{"compound": "wurtzite ZnO", "space_group": "P63mc", "system": "+1.2% biaxial strain in the (0001) plane", "measured": "unstrained ZnO (P63mc): band gap 3.2 eV (bulk)", "method": "GGA-PBEsol", "calculated energy band gap [eV]": 0.7}
{"compound": "rock-salt CTi", "system": "+1.12% [110]/[001] shear strain", "method": "GGA-PBEsol", "calculated energy band gap [eV]": 0.0}